First-principles data

InAl7N8 (Cm), Sc on Al's site, an ordered alloy, on the 2a site with 4 N neighbours at a mean 1.91 Å
functional: DD-RSH-CAM
emission width at 300 K (electron capture at charge +1): 0.53 eV

cubic ZnS, titanium interstitial defect
functional: DD-RSH-CAM
remark: a lower state may be missing; this method missed its lab check on levels
emission width at 300 K (hole capture at charge +1): 0.33 eV

ZnTe (#216), vanadium atom occupying a zinc lattice site
functional: DD-RSH-CAM
remark: this method missed its lab check on levels
emission width at 300 K (electron capture at charge +1): 0.28 eV

YAG (Al₅Y₃O₁₂) (#230), boron atom occupying an aluminum lattice site, 24d site, 4-fold O coordination, mean distance 1.77 Å
functional: HSE06
emission width at 300 K (electron capture at charge +1): 0.82 eV

MgAl2O4 spinel (Fd-3m), Ti on Al's site
functional: HSE06
remark: this method missed its lab check on levels
emission width at 300 K (hole capture at charge 0): 0.77 eV

ordered In₀.₂₅Al₀.₇₅P (#215), nitrogen interstitial defect, alloy with an ordered atomic arrangement
functional: DD-RSH-CAM
remark: a lower state may be missing; this method missed its lab check on levels
emission width at 300 K (hole capture at charge -1): 0.46 eV

ordered Mg₀.₁₂₅Zn₀.₈₇₅Se (#216), manganese interstitial defect, alloy with an ordered atomic arrangement
functional: DD-RSH-CAM
remark: a lower state may be missing; this method missed its lab check on levels
emission width at 300 K (hole capture at charge +1): 0.55 eV

luzonite Ga₀.₇₅Al₀.₂₅As (#215), sodium atom occupying an aluminum lattice site, alloy with an ordered atomic arrangement
functional: DD-RSH-CAM
emission width at 300 K (electron capture at charge -1): 0.27 eV

ordered Hf₀.₅Zr₀.₅O₂ (#4), rhodium atom occupying a hafnium lattice site, alloy with an ordered atomic arrangement
functional: HSE06
emission width at 300 K (hole capture at charge -2): 0.73 eV

ordered Ga₀.₅Al₀.₅Sb (#115), molybdenum interstitial defect, alloy with an ordered atomic arrangement
functional: DD-RSH-CAM
remark: a lower state may be missing; this method missed its lab check on levels
emission width at 300 K (electron capture at charge +1): 0.20 eV

MgZnSe2 (P-4m2), Mo on Mg's site, an ordered alloy
functional: HSE06
emission width at 300 K (hole capture at charge 0): 0.35 eV

ordered In₀.₅Al₀.₅P (#115), ruthenium atom occupying an aluminum lattice site
functional: DD-RSH-CAM
emission width at 300 K (hole capture at charge -1): 0.31 eV

rhombohedral BaTiO3 (R3m), Ta on Ba's site
functional: DD-RSH-CAM
emission width at 300 K (hole capture at charge +2): 0.71 eV

Si₂CN₄ (#41), iron atom occupying a silicon lattice site
functional: DD-RSH-CAM
remark: this method missed its lab check on levels
emission width at 300 K (hole capture at charge -2): 0.75 eV

ZrSiO₄ (#141), nickel atom occupying a silicon lattice site
functional: DD-RSH-CAM
remark: this method missed its lab check on levels
emission width at 300 K (hole capture at charge -2): 0.79 eV

ordered GeSe₀.₇₅S₀.₂₅ (#2), molybdenum atom occupying a germanium lattice site, ordered alloy, Wyckoff position 2i with 1 S and 2 Se neighbors at an average distance of 2.53 Å
functional: DD-RSH-CAM
emission width at 300 K (hole capture at charge 0): 0.28 eV

ordered Mg₀.₅Zn₀.₅O (#26), potassium atom occupying a zinc lattice site, alloy with an ordered atomic arrangement
functional: DD-RSH-CAM
remark: this method missed its lab check on levels
emission width at 300 K (electron capture at charge 0): 0.69 eV

ordered AlSb₀.₇₅As₀.₂₅ (#215), rhodium atom occupying an aluminum lattice site, alloy with an ordered atomic arrangement
functional: DD-RSH-CAM
remark: a lower state may be missing
emission width at 300 K (electron capture at charge +1): 0.20 eV

zinc-blende CdS, rhodium atom occupying a cadmium lattice site
functional: HSE06
emission width at 300 K (electron capture at charge +1): 0.39 eV

alpha-As₂Se₃, gold atom occupying an arsenic lattice site, occupying 4e with 3 Se neighbours at an average 2.43 Å
functional: DD-RSH-CAM
remark: a lower state may be missing
emission width at 300 K (electron capture at charge 0): 0.27 eV

Al₇BN₈ (#8), silicon atom occupying a nitrogen lattice site, ordered alloy, 2a site coordinated by 1 B and 3 Al at an average distance of 1.83 Å
functional: HSE06
remark: not checked against measurements
emission width at 300 K (hole capture at charge -1): 0.59 eV

ScAl7N8 (Cm), B on Sc's site, an ordered alloy
functional: DD-RSH-CAM
emission width at 300 K (electron capture at charge +1): 0.76 eV

ordered In₀.₂₅Al₀.₇₅As (#215), tungsten interstitial defect, alloy with an ordered atomic arrangement
functional: DD-RSH-CAM
remark: a lower state may be missing; this method missed its lab check on levels
emission width at 300 K (hole capture at charge 0): 0.23 eV

SnZn₂O₄ (#91), cobalt atom occupying a tin lattice site
functional: HSE06
remark: a charge may not be stable; this method missed its lab check on levels
emission width at 300 K (electron capture at charge 0): 0.55 eV

argutite (GeO₂), lanthanum atom occupying a germanium lattice site
functional: HSE06
remark: not checked against measurements
emission width at 300 K (electron capture at charge 0): 0.81 eV

BN (F-43m), Li on B's site
functional: DD-RSH-CAM
emission width at 300 K (electron capture at charge -1): 0.69 eV

rutile TiO₂, rhenium atom occupying a titanium lattice site
functional: DD-RSH-CAM
emission width at 300 K (hole capture at charge +2): 0.72 eV

rhombohedral AlLaO₃, zinc interstitial defect
functional: DD-RSH-CAM
remark: a lower state may be missing; this method missed its lab check on levels
emission width at 300 K (hole capture at charge +1): 0.61 eV

fluorite CeO₂, copper atom occupying a cerium lattice site
functional: HSE06
remark: a lower state may be missing; this method missed its lab check on levels
emission width at 300 K (electron capture at charge -1): 0.70 eV